{"formula": "Pb₃Se₂Te", "sg": "P2/m", "case": "neutral tellurium monovacancy, 24-atom simulation cell, with respect to the elemental phases", "xc": "DFT (LDA)", "remark": "doubtful: it includes the strain energy of another functional's geometry", "defect formation enthalpy ΔHf [eV]": 2.25}
{"formula": "FePd6Cu2", "sg": "Fmmm", "xc": "MACE-MPA-0 (machine-learned potential)", "bulk modulus B [GPa]": 155}
{"formula": "Yb₂Pd₂In", "sg": "P4/mbm", "case": "neutral ytterbium monovacancy, simulation box of 40 atoms", "xc": "DFT-PBEsol", "remark": "doubtful: the average over energy may be far from the value at the Fermi level itself, and can even change the other way", "density of states within about 0.4 eV of the Fermi energy [states/eV per atom]": 5.013}
{"formula": "Ti₄Ni₃", "sg": "R3̄", "case": "tungsten at the titanium position (site 1 of 3), 1/16 substitution", "xc": "DFT (LDA)", "density of states within about 0.4 eV of the Fermi energy [states/eV per atom]": 1.263}